First-principles data

We ran r2SCAN on BiNiF₅ (space group C2/c, monoclinic) (spins up-up-down-down) and found that its largest atomic spin magnetic moment is 1.758 μB and its energy relative to the FM-initialized state is -9.482 meV per Ni atom.
We ran HSE06 on FeRuBi₂O₆ (space group P4/mmm, tetragonal) (at 5 GPa) and found that its largest atomic spin magnetic moment is 4.151 μB.
We ran MGGAC on Bi₂MnBaO₈ (space group C2/m, monoclinic) and found that its largest atomic spin magnetic moment is 2.795 μB.
When Ru₂SrBaO₆ (space group Imm2, orthorhombic) is calculated with HSE06, the largest atomic spin magnetic moment is 1.431 μB.
We ran PBEsol on Sc4Co2PdZn (space group R-3m) (spins alternating (0001) planes) (remark: doubtful) and found that its largest atomic spin magnetic moment is 0.000 μB.
When NiBa₃N₂O (space group P4/mmm, tetragonal) is calculated with r2SCAN, the largest atomic spin magnetic moment is 1.026 μB.
We ran HSE06 on Mo₂VSn₂Se₁₀ (space group P3̄m1, trigonal) and found that its largest atomic spin magnetic moment is 1.475 μB.
We ran LDA on MnRb₂Cl₆ (space group Fm3̄m, cubic) (spins up-up-down-down) and found that its largest atomic spin magnetic moment is 2.686 μB and its energy relative to the ferromagnetically initialized state is -11.15 meV per Mn atom.
When VCu3 (space group Pm-3m) is calculated with SOGGA, the largest atomic spin magnetic moment is 2.039 μB.
We ran r²SCAN+SOC on CsFe2P2 (space group I4/mmm) (on the lattice of CsFe2As2) (remark: doubtful) and found that its largest atomic spin magnetic moment is 0.713 μB.
When CoB₂PbO₆ (space group R3̄, rhombohedral) is calculated with HLE16, the largest atomic spin magnetic moment is 2.660 μB.
We ran DD-RSH-CAM on O (space group P41212) and found that its largest atomic spin magnetic moment is 0.721 μB.
We ran BEEF-vdW on FeCdC₂O₆ (space group R3̄, rhombohedral) and found that its largest atomic spin magnetic moment is 3.623 μB.
We ran PBEsol+SOC on PbVS3 (space group Cmc21) (spins alternating (001) planes) and found that its largest atomic spin magnetic moment is 0.686 μB, its maximum absolute local orbital moment is 0.009 μB and its energy relative to the ferromagnetically initialized configuration is 14.81 meV per V atom.
When CrCuSr₂O₃S (space group Pmmn, orthorhombic) (spins parallel) is calculated with TASK, the largest atomic spin magnetic moment is 2.949 μB.
Experimentally, unstrained NiO (rock salt, Fm-3m) has an ordered moment of 2 μB (for Ni). When NiO (space group Cmce) (on the lattice of CuO) is calculated with r2SCAN, the largest atomic spin magnetic moment is 1.670 μB.
When TiIn₂KCl₆ (space group R3, rhombohedral) (-3% uniaxial strain along [1-100], other dimensions held) is calculated with HSE06, the largest atomic spin magnetic moment is 0.886 μB.
When Pu2O2S (space group P-3m1) (+2.4% uniaxial strain along [0001]) is calculated with WC, the largest atomic spin magnetic moment is 4.588 μB.
When LaCmBr₃Cl₃ (space group P6̄, hexagonal) (-3% uniaxial strain along [11-20]) is calculated with r²SCAN50, the largest atomic spin magnetic moment is 6.654 μB.
We ran HSE06 on MnNa₂S₂ (space group Ibam, orthorhombic) (on the lattice of Na2CoS2) (remark: doubtful: it relaxed to a cell whose proportions differ from the given one's by over 8%) and found that its largest atomic spin magnetic moment is 4.393 μB.
When Co₄SrBaO₈ (space group P3̄, trigonal) (+1.5% uniaxial strain along [0001]) is calculated with PBEsol+SOC, the largest atomic spin magnetic moment is 2.078 μB and the maximum absolute local orbital moment is 0.093 μB.
We ran r²SCAN+rVV10 on Mn2GeBr6 (space group P-31c) and found that its largest atomic spin magnetic moment is 4.510 μB and its energy relative to the P3̄1m ordering with 67% unlike pairs is -0.235 meV per atom.
When RuY₂LiO₆ (space group C2/m, monoclinic) is calculated with PBEsol+SOC, the largest atomic spin magnetic moment is 1.918 μB and the maximum absolute local orbital moment is 0.028 μB.
When MnTiBr6 (space group R-3) is calculated with PBEsol+SOC, the largest atomic spin magnetic moment is 4.312 μB and the maximum absolute local orbital moment is 0.013 μB.
We ran HSE06 on Bi₂RuLiO₆ (space group R3, rhombohedral) (remark: not the ground state) and found that its largest atomic spin magnetic moment is 2.058 μB.
We ran r²SCANh on H₆VO₃F₃ (space group R3m, rhombohedral) (at 6 GPa) and found that its largest atomic spin magnetic moment is 1.865 μB.
As measured, FeBiO3 (perovskite, R3c) has an ordered moment of 3.7 μB (for Fe, neutron diffraction). We ran MN15-L on T-phase FeBiO₃ and found that its largest atomic spin magnetic moment is 4.129 μB.
We ran HSE06 on CuCrO4 (space group Cmcm) (-0.8% uniaxial strain along [100]) and found that its largest atomic spin magnetic moment is 0.781 μB.
We ran r2SCAN on CoPd5 (space group Cmmm) (spins parallel) and found that its largest atomic spin magnetic moment is 2.354 μB.
We ran HSE06 on Cr₂MnSiSe₆ (space group R3, rhombohedral) and found that its largest atomic spin magnetic moment is 4.513 μB.
We ran HSE06 on V₂Sc₂AsP₃O₁₆ (space group Cm, monoclinic) (spins ferromagnetic) and found that its largest atomic spin magnetic moment is 1.874 μB.
We ran r2SCAN on Mn2CoAl (space group F-43m) (-0.75% biaxial strain in the (110) plane) and found that its largest atomic spin magnetic moment is 3.614 μB, its strain energy is 1.642 meV per atom and its mean biaxial stress (tension positive) is -2.379 GPa.